Simulation summary

1. tetragonal MgSiTeO6 in P42nm, no. 102: DFT-HSE06 ΔHf -1.9 eV atom⁻¹
2. Rb2Ba2O in P63/mmc: DFT-r2SCAN (remark: the magnetic order is undecided) maximum local magnetic moment 0.05 μ_B, Js 0.00 T, absolute spin polarisation at the Fermi level 1 %